DFT results

crystal & method & remark & ΔH$_r$ at 298 K [eV] \\
\hline
process that consumes RhF$_6$(g) and 3 H$_2$(g) and evolves 6 HF(g) per atom of solid rhodium deposited & ωB97M(2) with measured sublimation enthalpies & the same calculation in ωB97M-V missed its lab check & -9.75 \\